Computed values

We ran ωB97M-V//ωB97X-D3(BJ) on gaseous BF3(SMe2) (name: (dimethyl sulfide)trifluoroboron) (remark: not checked against measurements; spin-contaminated) and found that its vertical detachment energy (VDE) of the anion as a loosely bound fragment complex is 4.04 eV.
We ran r2SCAN+rVV10//rev-vdW-DF2 on SiCl2SiCl3 adsorbed on C54-TiSi2(111) with Si termination (remark: the same calculation in rev-vdW-DF2 missed its lab check) and found that its formation energy referenced to gas-phase HCl, SiH4 and H2 is -5.20 eV.